formula  space group  theory  remark  heat of formation [eV atom⁻¹]
Ti3MoW2Ge2Si  Amm2  LDA  -  -0.49
Cu2AuAg6Sn3  C2/m, monoclinic  r2SCAN  -  0.08
SrZn2O3  Immm, orthorhombic  MACE-MPA-0+D3(BJ) (machine-learned potential)  -  -2.04
RbMgSbCl6  P312, trigonal  AM05  doubtful: it includes the strain energy of another functional's geometry  -1.44
Si3Ge5  P-43m, cubic  HSE06  doubtful: it includes the strain energy of another functional's geometry  0.01
K2PtO2  Cmc2_1, orthorhombic  r2SCAN  -  -1.21
ScZnGaAl  Pmmm, orthorhombic  SCAN  doubtful: it includes the strain energy of another functional's geometry  -0.51
LiCuHgSnS4  I-4, tetragonal  AM05  -  -0.49
Au2Al3  P-3m1  PBEsol  -  -0.37
Sc3ZnGa2  P4/mmm, tetragonal  optB88-vdW  doubtful: it includes the strain energy of another functional's geometry  -0.56
TiVGe  P4/nmm, tetragonal  WC  doubtful: it includes the strain energy of another functional's geometry  -0.61
SnPt2SSe5  P3m1, trigonal  MS0  doubtful: it includes the strain energy of another functional's geometry  -0.36
NbVN2  P-6, hexagonal  vdW-DF2  -  -1.05
Zr3RhGa3Ge2  P-62m, hexagonal  r2SCAN+SOC  doubtful: it includes the strain energy of another functional's geometry  -0.69
Zr3SeS2  R32, rhombohedral  r2SCAN  -  -1.76
ZrNbCB  P4/mmm, tetragonal  MACE-MPA-0 (machine-learned potential)  -  -0.55
Ba2CaSrTaNbO9  P3m1, trigonal  MACE-MPA-0 (machine-learned potential)  -  -3.01
ZnSiSb2  I-42d, tetragonal  LAK  doubtful: it includes the strain energy of another functional's geometry  -0.03
Cu7Ag  Fm-3m, cubic  r2SCAN  -  0.07
LaAgBi2  P4/nmm  N12  doubtful: it relaxed to a cell whose proportions differ from the given one's by over 8%  -0.65
SrCdF4  I41/a  vdW-DF2  -  -3.34
RuPtCoNi5  P4/mmm  r2SCAN  -  0.01
Hf5ZrGa3O3  Cm, monoclinic  r2SCAN  -  -1.44
Ti6Co4CuAg  I4/mmm, tetragonal  optPBE-vdW  -  -0.25
CdIn2SiO6  R3, rhombohedral  rMS-RPBEl  -  -1.56
In2Ga2P3Bi  R3m  r2SCAN  -  -0.25
Mg8SeTe7  P3m1  rVV10  doubtful: it includes the strain energy of another functional's geometry  -0.90
Ti4CoIrAl4  P-1, triclinic  SevenNet-l3i5 (machine-learned potential)  -  -0.53
BiRhBr6  C2, monoclinic  r2SCAN  doubtful: it includes the strain energy of another functional's geometry  -0.81
ilmenite CdSnO3  R-3  optB86b-vdW  doubtful: it includes the strain energy of another functional's geometry  -1.64
HfInZn  P4/nmm, tetragonal  HSE06  doubtful: it includes the strain energy of another functional's geometry  -0.01
CsKSb2O4  C2, monoclinic  optB86b-vdW  doubtful: it includes the strain energy of another functional's geometry  -1.66